Calculated properties

According to HSE06 + Boltzmann transport with a constant mean free path, Lu5Tl3 in P63/mcm (r2SCAN structure) (remark: not checked against measurements) has a transverse orbital magnetoresistance Δρ/ρ (averaged over three axes, with field times mean free path at 100 T nm) of 4.7 %, a transverse orbital magnetoresistance Δρ/ρ (averaged over three axes, with field times mean free path at 1000 T nm) of 110 %, a longitudinal orbital magnetoresistance Δρ/ρ (averaged over three axes, with field times mean free path at 100 T nm) of 1.9 % and a longitudinal orbital magnetoresistance Δρ/ρ (averaged over three axes, with field times mean free path at 1000 T nm) of 30 %.
At the LAK on r2SCAN geometries level, an O atom (bonded to 1 In, 1 Ga and 1 Zn; to 2 In, 1 Ga and 1 Zn without the defect; 1.72 Å from the defect) at an O vacancy (charge +2; the missing O was bonded to 2 Ga and 1 Zn; nearest metals Ga at 1.8 Å, Zn at 2.0 Å, Ga at 2.1 Å, Ga at 3.3 Å and Ga at 3.7 Å) in amorphous InGaZnO4 of low density (5.53 g/cm³) (remark: such values missed their lab check; a learned potential made the glass) shows a quadrupole coupling C_Q of ¹⁷O of 5.01 MHz.
According to ωB97M-V//r2SCAN+rVV10, fluorinated wz-ZnO(10-10) (11.9 F/nm²) with adsorbed Si2H6 (coverage 0.75 per nm², intact) (remark: not checked against measurements; the surface is metastable, as it has a lower form; at best metastable, as a reacted form is lower in r2SCAN+rVV10) has an adsorption energy (negative if bound) of -0.50 eV.
According to DFT-HSE06, Y on Si's site in beta-Si3N4 in P63/m (net spin 2 μB at charge +1 and 1 μB at charge 0) (remark: it has rearranged away from the named sites) has a transition level above valence band (+1/0) of 0.34 eV and a transition level below conduction band (+1/0) of 5.43 eV.
According to scalar-relativistic LDA, an isolated pair of neutral Zr and In atoms (lowest electronic state found, relative to the separate atoms) (remark: not checked against measurements) has an interaction energy (0.3 Å apart) of 11439.0 eV, an interaction energy (0.35 Å apart) of 7857.9 eV, an interaction energy (0.4 Å apart) of 5423.5 eV, an interaction energy (0.45 Å apart) of 3845.3 eV, an interaction energy (0.5 Å apart) of 2824.2 eV and an interaction energy (0.6 Å apart) of 1627.1 eV.
At the transition-state theory on optB88-vdW//r2SCAN+rVV10 level, the reaction Ru(EtCp)2 → C14H17Ru* + H* (by C-H scission; Ru(EtCp)2 = bis(ethylcyclopentadienyl)ruthenium) at a full inhibitor layer of aniline (bound by aniline → C6H6N* + ½ H2; 2.6 per nm²) on bare Mo(110) (1.54 nm² cell, gas at 10 Pa) (remark: not checked against measurements; a product has no bond to the surface, and might desorb; an unconfirmed saddle; assumes that the H is carried off; other bonds change too; with estimated vibrations) shows a log10 of the net rate per site in s⁻¹, ignoring competing reactions (150 °C) of -19.0, a log10 of the net rate per site in s⁻¹, ignoring competing reactions (250 °C) of -15.7 and a log10 of the net rate per site in s⁻¹, ignoring competing reactions (350 °C) of -13.4.
At the DFT-r2SCAN level, an O atom (bonded to 3 In; 3.22 Å from the defect) at interstitial H (charge +1; as a hydroxyl; nearest metals In at 2.5 Å, In at 2.7 Å, Ga at 2.7 Å, In at 2.8 Å and In at 2.9 Å) in a-InGaZnO (In:Ga:Zn = 10:1:1) (remark: such values missed their lab check; a learned potential made the glass; includes a lasting rearrangement of the glass) shows a quadrupole coupling C_Q of ¹⁷O of 4.44 MHz and a field-gradient asymmetry η of 0.59.
At the optB88-vdW//rev-vdW-DF2 level, the reaction Ni(CH3N(CH3)CHCH(CH3)O)(dmap)* → Ni(dmap)* + CH3N(CH3)CHCH(CH3)O* on Si-terminated NiSi2(111) (dmap: 1-dimethylamino-2-propoxide) (remark: the same calculation in rev-vdW-DF2 missed its lab check; an earlier saddle may be higher) shows an activation barrier from the adsorbed reactant of 0.06 eV.
According to r2SCAN + T-matrix and Boltzmann transport, Si incorporated on the Ge sublattice in argutite (GeO2) (neutral, 1e20 defects/cm³) (remark: this method missed its lab check) has a mean phonon-defect scattering rate from the force-constant change alone (1.5 THz) of 0.035 ns⁻¹, a mean phonon-defect scattering rate from the force-constant change alone (2 THz) of 0.085 ns⁻¹, a mean phonon-defect scattering rate from the force-constant change alone (3 THz) of 0.32 ns⁻¹, a mean phonon-defect scattering rate from the force-constant change alone (4 THz) of 1.2 ns⁻¹, a mean phonon-defect scattering rate from the force-constant change alone (6 THz) of 18 ns⁻¹ and a mean phonon-defect scattering rate from the force-constant change alone (8 THz) of 22 ns⁻¹.
At the CCSD(T)//ωB97X-D3(BJ) level, the gas-phase dissociative ionization e⁻ + ZnCl(OMe) → Zn(OMe)⁺ + Cl + 2 e⁻ (remark: not checked against measurements) shows a thermochemical threshold energy at 0 K of 12.87 eV.
At the B2GP-PLYP-D3(BJ)//ωB97X-D3(BJ) level, the gas-phase dissociation Mn(MeCp)(CO)2 → Mn(CO)2 + MeCp (remark: not checked against measurements; a ground state's spin is unsure; spin-contaminated) shows a bond dissociation energy at 0 K of 3.80 eV.
According to HSE06//r2SCAN+rVV10, the removal of one surface atom as SiF2(g) on clean p(2×2)-reconstructed Si(100) surface with asymmetric (buckled) dimers after uptake of 3.4 HF/nm² (1.18 nm² cell) (remark: not checked against measurements; an upper bound) has a removal energy (at the easiest site found, with any ligands taken from the surface) of 5.12 eV.
According to rev-vdW-DF2, Co/Si-terminated CoSi(100) with H in a subsurface interstitial position (the most weakly bound atom of an adsorbed layer of 10.3 H atoms/nm² (8 per cell), with the others left on the surface, most stable site up to 2.15 Å deep) (remark: metastable, as a structure with two adatoms bonded lies lower) has a vibrational frequency of H in the fixed host (lowest of three modes) of 908 cm⁻¹, a vibrational frequency of H in the fixed host (middle of three modes) of 1086 cm⁻¹ and a vibrational frequency of H in the fixed host (highest of three modes) of 1356 cm⁻¹.
At the DFT-HSE06 level, o-HfO2:Ce (Pca2₁, 12.5% of cations) with the dopants filling successive neighbouring cation planes stacked along [010] (stress-free, Hf28Ce4O64 cell) (remark: not checked against measurements) shows a lattice constant a of 5.281 Å, a lattice constant b of 5.087 Å and a lattice constant c of 5.117 Å.
At the RPBE//rev-vdW-DF2 level, the reaction Rh(Me-amd)* + H* → Rh* + HMe-amd* on Si-terminated MnP-type RhSi(011) (axes b < a < c) (HMe-amd: N,N'-dimethylacetamidine, Me-amd: N,N'-dimethylacetamidinate) (remark: this method puts whole depositions too far uphill) shows a reaction energy (each species adsorbed separately) of 0.23 eV.
According to r2SCAN on r2SCAN+rVV10 geometries, 2H-MoS2:P (P63/mmc, [P] = 7.7×10²⁰ cm⁻³, 2.08% of S sites) (bulk layered crystal, periodic array of neutral dopants, at the undoped r2SCAN+rVV10 lattice, no spin-orbit coupling) (remark: not checked against measurements) has a calculated band gap of the undoped host of 1.030 eV.